MgZnS2 in Pmn21, aluminum replacing zinc (Al_Zn), 1 of 16 replaced by r²SCAN → a 3.945 Å, unit-cell edge length b 6.792 Å, c-axis length 6.324 Å, average distance from the dopant site to its 4 nearest neighbors 2.298 Å, change in average atomic volume 0.403 %
Nb2Se, (100) film, about 14 Å thick by PBEsol → a 3.395 Å, unit-cell edge length b 9.259 Å, mean NN distance 2.651 Å, thickness t measured between outermost atomic centres 11.82 Å
Ba2VN3 in Cmcm, carbon replacing nitrogen (C_N) (6-fold site), 1 of 18 replaced by r²SCAN → a 12.02 Å, unit-cell edge length b 6.523 Å, c-axis length 5.884 Å, average distance from the dopant site to its 2 nearest neighbors 1.922 Å, change in average atomic volume 0.802 %
MnNiN2 in I-42d, copper replacing nickel (Cu_Ni), 1 of 8 replaced by r²SCAN → a 4.285 Å, c-axis length 8.446 Å, average distance from the dopant site to its 4 nearest neighbors 1.966 Å, change in average atomic volume 0.618 %